crystal & system & method & remark & N 1s core-level shift (CLS) from the mean binding energy inside the Al$_{0.25}$Ga$_{0.75}$N in the absence of the defect [eV] & nitrogen 1s chemical shift excluding final-state screening, referred to the average photoemission line inside the Al$_{0.25}$Ga$_{0.75}$N without the defect [eV] & final-state contribution to the N 1s binding-energy shift relative to the mean line inside defect-free Al$_{0.25}$Ga$_{0.75}$N [eV] \\
\hline
Si3N4 on the polar faces of Al0.25Ga0.75N & N atom (bonded to 4 Si at 1.82 to 1.99 Å; 4.8 Å from the defect's centre; 3.6 Å into the amorphous Si3N4 from the interface at the metal face (0001) of Al0.25Ga0.75N) at an N vacancy (charge +3; 1.2 Å into the amorphous Si3N4 from the interface at the metal face (0001) of Al0.25Ga0.75N) in a stack & PBEsol ΔSCF on HSE06 geometries & atoms' shifts narrowly missed their lab check; one small model of the interface; includes this model's interface dipole & 2.16 & 1.84 & 0.32 \\